Simulation summary

According to DFT (PBE), NiRuAl2 (Fm-3m) (remark: doubtful: it includes the strain energy of another functional's geometry) has an alloy formation enthalpy from the Pm-3m parent compounds RuAl and NiAl of -28.71 meV/atom.